| Compound | Case | Functional | Remark | Result |
|---|---|---|---|---|
| a-HfO2 slab with 6.7 surface OH per nm² | reaction Hf(NEtMe)4 → HfC12H32N4(H)* (in which the surface's O-H bond parts, with what it took from the surface in brackets; Hf(NEtMe)4 = tetrakis(ethylmethylamido)hafnium) at a full inhibitor layer of aniline (bound by aniline + OH* → C6H6N* + H2O; 4.2 per nm²), less one molecule per cell,, 1.19 nm² cell, gas at 10 Pa | transition-state theory on HSE06-D3(BJ)//r2SCAN+rVV10 | not checked against measurements; one patch of a glass that a learned potential made; with estimated vibrations | lg(k_rev/s⁻¹), T = 250 °C 9.6 |
| bare TiN(100) | reaction [C7H8N]* + MoCl5 → Cl* + [C7H8N]MoCl4* at a full inhibitor layer of p-toluidine (bound by toluidine → C7H8N* + ½ H2; 5.6 per nm²), less one molecule per cell,, 1.78 nm² cell, gas at 10 Pa | transition-state theory on r2SCAN+rVV10 | not checked against measurements; each molecule is taken to wait as the bound ion; from a constrained structure, not a true saddle; in the adsorbed product the ligand only bridges to the surface; the top may be a constrained point on the way into the layer; the top of the way in, as none of the reaction's own was located; with estimated vibrations | lg(k_rev/s⁻¹), T = 400 °C 1.8 |
| amorphous SiO2 surface with 4.1 F atoms per nm² | reaction F* + Hf(MeCp)2Me(OMe) → OMe* + Hf(MeCp)2MeF (Hf(MeCp)2Me(OMe) = methoxo(methyl)bis(methylcyclopentadienyl)hafnium), 1.45 nm² cell, gas at 10 Pa | transition-state theory on r2SCAN+rVV10 | this method missed its lab check on sticking probabilities; a higher saddle may lie on the way; an unconfirmed saddle; from a constrained structure, not a true saddle; one patch of a glass that a learned potential made; the slab has a lower form | lg(k_rev/s⁻¹), T = 250 °C 3.8; log10 of the reaction probability per impingement at T = 250 °C -7.5 |
| bare W(110) | reaction C9H13O3Si* + H2O → SiPh(OMe)3 + OH* at a full inhibitor layer of trimethoxy(phenyl)silane (bound by SiPh(OMe)3 → SiC9H13O3* + ½ H2; 1.3 per nm²), 1.48 nm² cell, gas at 10 Pa | transition-state theory on rev-vdW-DF2//r2SCAN+rVV10 | r2SCAN+rVV10 missed its lab check on layers' densities and losses; a higher saddle may lie on the way; crowded by its periodic images; some of the layer's molecules broke further as it was packed | lg(k_rev/s⁻¹), T = 250 °C 0.4; log10 of the reaction probability per impingement at T = 250 °C -12.1 |
| clean (111) surface of copper | reaction AlHMe2 → AlMe2* + H* (AlHMe2 = hydridodimethylaluminium) at a full inhibitor layer of aniline (bound by aniline → C6H6N* + ½ H2; 5.4 per nm²), 1.48 nm² cell, gas at 10 Pa | transition-state theory on optB88-vdW//r2SCAN+rVV10 | not checked against measurements; a lower path may exist; an inhibitor lifts off the surface, over an unknown barrier; from a constrained structure, not a true saddle; includes a rearrangement of the surface; other bonds change too; the inhibitors move aside, over an unknown barrier; the top may be a constrained point on the way into the layer; with estimated vibrations | lg(k_rev/s⁻¹), T = 250 °C 11.6 |
| bare cubic TaN(100), distorted | reaction Hf(NMe2)4 → C8H23HfN4* + H* (by C-H scission, on the surface's metal atoms; Hf(NMe2)4 = tetrakis(dimethylamido)hafnium), 1.54 nm² cell, gas at 10 Pa | transition-state theory on r2SCAN+rVV10 | this method missed its lab check on sticking probabilities; a structure isn't fully relaxed; the ideal slab's distortion is peculiar to this cell | lg(k_rev/s⁻¹), T = 250 °C 0.7; log10 of the reaction probability per impingement at T = 250 °C 0.0 |
| clean (110) surface of molybdenum | reaction C8H17S* → C8H17* + S* at a full inhibitor layer of 1-octanethiol (bound by OctSH → C8H17S* + ½ H2; 5.9 per nm²), 1.54 nm² cell | transition-state theory on optB88-vdW//r2SCAN+rVV10 | r2SCAN+rVV10 missed its lab check on layers' densities and losses; the products may lie far above their lowest places; with estimated vibrations | lg(k_rev/s⁻¹), T = 250 °C 8.6 |
| clean (0001) surface of ruthenium | reaction C6H17N2Si* → CH2* + C5H15N2Si* at a full inhibitor layer of bis(dimethylamino)dimethylsilane (bound by SiMe2(NMe2)2 → SiC6H17N2* + ½ H2; 1.9 per nm²), 1.57 nm² cell | transition-state theory on r2SCAN+rVV10 | this method missed its lab check on layers' densities and losses; the products may lie far above their lowest places; with estimated vibrations | lg(k_rev/s⁻¹), T = 250 °C 6.4 |
| amorphous Al2O3 with 7.2 OH per nm² | reaction O-H* + SiMe3(NMe2) → O-SiMe3* + HNMe2 (SiMe3(NMe2) = (dimethylamino)trimethylsilane), 1.11 nm² cell, gas at 10 Pa | transition-state theory on optB88-vdW//r2SCAN+rVV10 | r2SCAN+rVV10 missed its lab check on sticking probabilities; one patch of a glass that a learned potential made; the saddle may be that of another motion; the slab has a lower form | lg(k_rev/s⁻¹), T = 250 °C -3.0 |
| a-InGaZnO4 slab with 6.9 surface OH per nm² | reaction O-H* + Hf(OtBu)4 → O-Hf(OtBu)3* + tBuOH (Hf(OtBu)4 = tetrakis(tert-butoxo)hafnium), 2.33 nm² cell, gas at 10 Pa | transition-state theory on optB88-vdW//r2SCAN+rVV10 | r2SCAN+rVV10 missed its lab check on sticking probabilities; one patch of a glass that a learned potential made; the slab has a lower form | lg(k_rev/s⁻¹), T = 250 °C 12.9; log10 of the reaction probability per impingement at T = 250 °C 0.0 |
| a-Si3N4 surface bearing 4.3 NH2 groups and 4.3 NH groups per nm² | reaction [C2H5S2]* + Ru(tmm)(CO)3 → [C2H5S2]Ru(tmm)(CO)2* + CO (Ru(tmm)(CO)3 = tricarbonyl(trimethylenemethane)ruthenium) at a full inhibitor layer of 1,2-ethanedithiol (bound by ethanedithiol + NH2* → C2H5S2* + NH3; 3.4 per nm²), less one molecule per cell,, 1.16 nm² cell, gas at 10 Pa | transition-state theory on rev-vdW-DF2//r2SCAN+rVV10 | not checked against measurements; an unconfirmed saddle; its edge-sharing tetrahedra may be unusually reactive; one patch of a glass that a learned potential made; the reference layer relaxed to a lower form; the slab has a lower form; with estimated vibrations | lg(k_rev/s⁻¹), T = 250 °C 4.9; log10 of the reaction probability per impingement at T = 250 °C -16.3 |
| OH-terminated hexagonal La2O3(0001) at a coverage of 10.0 OH nm⁻² | reaction [C6H6N]* + MoCl5 → Cl* + [C6H6N]MoCl4 at a full inhibitor layer of aniline (bound by aniline + OH* → C6H6N* + H2O; 3.3 per nm²), 1.20 nm² cell, gas at 10 Pa | transition-state theory on rev-vdW-DF2//r2SCAN+rVV10 | not checked against measurements; from a constrained structure, not a true saddle; other bonds change too; the constraint may raise the top; the slab has a lower form; the surface has many forms, and lower ones may exist; with estimated vibrations | lg(k_rev/s⁻¹), T = 400 °C -4.9 |
| bare CoSi2(111), ending in a Si-Co-Si trilayer | reaction Hf(NMe2)4 → C8H23HfN4* + H* (by C-H scission; Hf(NMe2)4 = tetrakis(dimethylamido)hafnium), 1.10 nm² cell, gas at 10 Pa | transition-state theory on optB88-vdW//r2SCAN+rVV10 | r2SCAN+rVV10 missed its lab check on sticking probabilities | lg(k_rev/s⁻¹), T = 250 °C 9.2 |
| bare Co(0001) | reaction Ru(acac)3 → C15H20O6Ru* + H* (by C-H scission; Ru(acac)3 = tris(acetylacetonato)ruthenium), 1.47 nm² cell, gas at 10 Pa | transition-state theory on rev-vdW-DF2//r2SCAN+rVV10 | this method missed its lab check on sticking probabilities; a higher saddle may lie on the way; with estimated vibrations | lg(k_rev/s⁻¹), T = 250 °C 7.1; log10 of the reaction probability per impingement at T = 250 °C 0.0 |
| bare Pt(111) | reaction MoCl5 → MoCl4* + Cl* at a full inhibitor layer of pyridine (bound by pyridine → C5H4N* + ½ H2; 4.2 per nm²), 1.67 nm² cell, gas at 10 Pa | transition-state theory on r2SCAN+rVV10 | not checked against measurements; a product has no bond to the surface, and might desorb; each molecule is taken to wait as the bound ion; with estimated vibrations | lg(k_rev/s⁻¹), T = 400 °C 11.0 |
| clean C54-TiSi2(001) surface | reaction Hf(NMe2)4 → C8H23HfN4* + H* (by C-H scission; Hf(NMe2)4 = tetrakis(dimethylamido)hafnium) at a full inhibitor layer of butanal (bound by butanal → C4H7O* + H*; 3.8 per nm²), less one molecule per cell,, 1.57 nm² cell, gas at 10 Pa | transition-state theory on optB88-vdW//r2SCAN+rVV10 | not checked against measurements; a product has no bond to the surface, and might desorb; the inhibitors move aside, over an unknown barrier; the slab has a lower form; with estimated vibrations | lg(k_rev/s⁻¹), T = 250 °C 12.4 |